Simulation summary

Crystal	Space group	Case	Method	Remark	Result
CaIn2Ir4Sn4 intermetallic	-	(001) slab, about 14 Å thick (on the ordered crystal's own axes), with Ga for the outermost Sn	DFT-HSE06	-	work function 4.4 eV
MgIrZn2	I-4m2	(100) surface, 5.6 Å film	DFT-r2SCAN	-	surface energy 1.5 J/m2
Ru4Ir intermetallic	R-3m, rhombohedral	platinum at the iridium position (PtIr), 1 in 7	DFT-r2SCAN	-	lattice constant a 2.685 Å; lattice constant c 32.93 Å; mean distance from the doped site to its 12 nearest neighbours 2.720 Å; change in volume per atom 0.219 %
Rh4Co5 intermetallic	I4/mmm, tetragonal	-	HISS	-	density of states within about 0.2 eV of the Fermi level 0.332 states/eV per atom; spin polarisation near the Fermi level -47.11 %; largest spin moment on one atom 2.140 μB
MnCo3Pt7Ni5	Imm2	Al substituting for Pt (site 4 of 7), 14.3% Al	DFT-PBEsol	-	lattice constant a 3.776 Å; lattice constant b 3.796 Å; lattice constant c 27.87 Å; mean distance from the doped site to its 12 nearest neighbours 2.534 Å; change in volume per atom -1.986 %
ordered Hf0.5Zr0.5N	Pmmn, orthorhombic	-	r2SCAN+D3(BJ)	-	volume 12 Å³/atom
barium manganese fluoride BaMnF4	Cmc2_1, orthorhombic	(010) face, 15.1 Å film	DFT-HSE06	not the ground state	electron affinity 1.3 eV
zirconium silicide Zr2Si	I4/mmm, tetragonal	(100) face, 3.9 Å film	DFT (LDA)	-	density of states within about 0.2 eV of the Fermi level 1.420 states/eV per atom
Ba3LaSr4Zn2 intermetallic	Amm2, orthorhombic	-	DFT-r2SCAN	-	density 3.708 g/cm³; mean distance to the nearest neighbour 3.658 Å; lattice constant a 5.810 Å; lattice constant b 5.813 Å; lattice constant c 27.37 Å; mean distance from Ba to its 13 nearest neighbours 3.999 Å
rubidium gold carbide RbAuC2	P4/mmm, tetragonal	(110) face, 15.8 Å film	HSE12+SOC	doubtful: it includes the strain energy of another functional's geometry	surface energy 0.1 J/m2
gold gallium selenide AuGaSe2	P4_2/m, tetragonal	(101) face, 8.8 Å film	HSEsol	-	calculated smallest direct gap 3.036 eV
tetragonal PbTiO3	P4mm	-	QSGW	-	calculated band gap 4.2 eV
Pb3Sn2S2Se3	R3m, rhombohedral	-	DFT-r2SCAN	doubtful: the gap is so narrow that the bands may be inverted	mean electron mass 0.11 m_e
Na2LaSbTe4	P2/m, monoclinic	-	DFT (LDA)	-	volume 31 Å³/atom
Co4PtNi3 intermetallic	Pmma, orthorhombic	neutral platinum antisite on the cobalt site (PtCo) (site 1 of 2), 32-atom cell, from the pure elements	DFT-r2SCAN	-	defect formation energy 0.1 eV
Mg2Ag3Cd3 intermetallic	P-6m2, hexagonal	-	DFT-r2SCAN	-	lattice constant a 6.042 Å; lattice constant c 4.793 Å
RaCuB2O5	C2, monoclinic	aluminum at the copper position (AlCu), 12.5% Al	DFT-HSE06	doubtful: the cell's symmetry or starting geometry may have kept it from a lower structure	calculated widest gap near the Fermi level 2.643 eV
Cu2ZnO3	Pmmn	-	WC	doubtful: it includes the strain energy of another functional's geometry	energy of formation -0.8 eV/atom
Ni2Ge3O8	C2/m	(100) surface, 14.1 Å film	DFT-PBEsol	-	largest spin moment on one atom 1.565 μB
ordered In0.8Ga0.2P0.2Sb0.8(010)	Cm, monoclinic	6.7 Å film	DFT-PBEsol	-	electron affinity 4.5 eV
YSeS	P1	-	DFT-PBEsol	-	bulk modulus 69 GPa
silver cadmium gallium oxide AgCd2GaO4	I-42m, tetragonal	(100) face, 5.1 Å film	DFT-r2SCAN	-	mean distance to the nearest neighbour 1.967 Å; distance between the film's outermost nuclei 4.097 Å; shortest distance between two atoms 1.816 Å
Ta2Nb4CN5	P-6m2, hexagonal	oxygen at the nitrogen position (ON) (site 1 of 3), 1 in 20	MACE-MPA-0 (machine-learned potential)	-	substitution energy -0.6 eV
Zr6C3O2	C2/m, monoclinic	-	DFT (LDA)	-	density of states within about 0.4 eV of the Fermi level 0.309 states/eV per atom